DFT results

r²SCAN+D4 predicts that a neutral Al vacancy (site 5 of 8) in Al8PAs3Sb4 (Pm) (32-atom cell, from the pure elements) (remark: doubtful: it includes the strain energy of another functional's geometry) has an E<sub>form</sub> of 2.8 eV.

MACE-MPA-0 (machine-learned potential) gives a neutral Si-site vacancy (site 1 of 3) in monoclinic Mg<sub>3</sub>GeSi<sub>4</sub>N<sub>8</sub> (C2) (32-atom supercell, elemental reference states) an E<sub>form</sub> of 5.0 eV.

r²SCAN+D3(BJ) predicts that a neutral O-site vacancy (site 3 of 4) in monoclinic ordered Sn<sub>0.25</sub>Ge<sub>0.75</sub>O<sub>2</sub> (P2/m) (48-atom supercell, elemental reference states) has an E<sub>form</sub> of 5.3 eV.

r²SCAN+D3(BJ) gives neutral antisite Se on the Ge sublattice in trigonal ordered Sn<sub>0.5</sub>Ge<sub>0.5</sub>SSe (P3m1) (24-atom supercell, elemental reference states) an E<sub>form</sub> of 1.2 eV.

HSE06 predicts that a neutral In-site vacancy (site 1 of 4) in trigonal In<sub>2</sub>AlP<sub>2</sub>As (P3m1) (48-atom supercell, elemental reference states) (remark: doubtful: it includes the strain energy of another functional's geometry) has an E<sub>form</sub> of 3.8 eV.

HSE06 gives a neutral Mg vacancy in Mg2ZrPt9 (P4/mmm) (24-atom cell, from the pure elements) (remark: doubtful: it includes the strain energy of another functional's geometry) an E<sub>form</sub> of 3.8 eV.

HSE06 predicts that a neutral Si-site vacancy (site 9 of 15) in trigonal ordered Sn<sub>0.0625</sub>Si<sub>0.9375</sub> (P3m1) (64-site supercell, μ_Si at the Si-rich limit) (remark: doubtful: it includes the strain energy of another functional's geometry) has an E<sub>form</sub> of 3.6 eV.

LDA gives a neutral Ir-site vacancy (8-fold site) in tetragonal Ir<sub>3</sub>InAl<sub>2</sub> (P4/mmm) (24-atom supercell, elemental reference states) (remark: doubtful: it includes the strain energy of another functional's geometry) an E<sub>form</sub> of 1.9 eV.